Simulation summary

Q: What does optB88-vdW give for TiPtS$_{3}$Se in P3m1, No. 156?
A: The atomic volume is 19.9 Å³/atom.

Task: estimate the PBEsol+DMFT result for ScCoAl$_{5}$ in P4/mmm, No. 123.
Answer: maximum long-time d-shell magnetic moment in the paramagnetic phase 0.047 Bohr magnetons, largest instantaneous d-shell magnetic moment 1.307 Bohr magnetons and quasiparticle mass renormalization 1.082

Q: What does DFT-PBEsol give for TaVB$_{4}$ in P6/mmm, No. 191?
A: The ΔH$_{f}$ is -0.75 eV atom⁻¹.

Q: What does HISS give for CdHg$_{2}$ZnS$_{4}$ in Amm2, No. 38?
A: The electron effective mass is 0.15 mₑ.